Simulation summary

formula	space group	system	functional	remark	highest zone-center phonon [cm⁻¹]
CdGa4P4Se	R3m	-	r²SCAN	without LO-TO splitting	375
Al5N2As3	Imm2, No. 44	-	PBEsol	without LO-TO splitting	682
C5Ge4Si3	P3m1, No. 156	-	PET-OMat-S (machine-learned potential)	without LO-TO splitting	1027
YLu2F3Br6	C2/m	+1% uniaxial strain along [001]	PET-OMAD-S+D3(BJ) (machine-learned potential)	without LO-TO splitting	480